* Pt7Ge2B2 [Cmmm]: r2SCAN magnitude of e²qQ/h at the B site 0.287 MHz, highest pure quadrupole resonance frequency of boron 0.149 MHz
* BaNb2O3(AsO4)2 [R-3m]: r2SCAN magnitude of e²qQ/h at the Nb site 7.17 MHz, highest pure quadrupole resonance frequency of niobium 1.19 MHz, Vzz(As) -8.84 ×10²¹ V/m², EFG asymmetry (As) 0.00, magnitude of e²qQ/h at the As site 66.5 MHz, highest pure quadrupole resonance frequency of arsenic 33.2 MHz